DFT results

Within PBE, GeHf2O6 [C2] is found to have a conduction-band effective mass of 0.63 m_0. Within r2SCAN, cubic Rb2SiF6 (-0.5% uniaxial strain along [001]) is found to have a conduction-band effective mass of 0.54 m_0. Within PBE+D3(BJ), monoclinic Sb4S2TeSeI4 [Pm] is found to have a conduction-band effective mass of 0.31 m_0. trigonal Hf4S7Se [P3m1] (-2.25% biaxial strain in the (0001) plane, other dimensions held) was studied in PBE+D3(BJ), where its conduction-band effective mass equals 0.41 m_0. Within r2SCAN, cubic Pb2SnTiO6 [Fm-3m] (at 6 GPa) is found to have a conduction-band effective mass of 0.29 m_0. tetragonal CsKSnCl6 [P4/nmm] was studied in LDA, where its conduction-band effective mass equals 0.47 m_0. TiZrS4 [P3m1] (+1.5% uniaxial strain along [11-20]) was studied in GLLB-SC (remark: doubtful), where its conduction-band effective mass equals 1.02 m_0. trigonal GeBi3SbS7 [P3m1] (-2% biaxial strain in the (0001) plane) was studied in WC, where its conduction-band effective mass equals 0.22 m_0. Within r2SCAN, rhombohedral Ga5InN6 [R3] is found to have a conduction-band effective mass of 0.15 m_0. Within PBEsol, HfGeSi2O8 [I-4m2] is found to have a conduction-band effective mass of 0.38 m_0. Within PBEsol, Sn2HfSiO8 [Cmm2] is found to have a conduction-band effective mass of 0.31 m_0. FeS2 [Pnnm] (on the lattice of FeSe2) was studied in MS2, where its conduction-band effective mass equals 0.95 m_0. Within PW91, monoclinic OsSbSe [P2_1/c] (+2.4% biaxial strain in the (001) plane) (remark: doubtful) is found to have a conduction-band effective mass of 0.61 m_0. theta-Al2O3 (-0.8% biaxial strain in the (001) plane) was studied in PBE, where its conduction-band effective mass equals 0.38 m_0. MgSnO2 [Pm] (at 7.5 GPa) was studied in optB88-vdW, where its conduction-band effective mass equals 0.51 m_0. Within r2SCAN, H2TeO3 [P1] is found to have a conduction-band effective mass of 0.86 m_0.